| formula | symmetry | system | method | remark | result |
|---|---|---|---|---|---|
| monoclinic CrMo3O12 | Pm, #6 | uniaxial strain ∥ [010]: -1% | rVV10 | doubtful: the k-points may have missed a band edge, or a crossing of bands | electron band mass 1.77 mₑ |
| Ir2PtNiSi4 | Pm | - | SevenNet-0 (machine-learned potential) | - | V/N 14.0 Å³ per atom |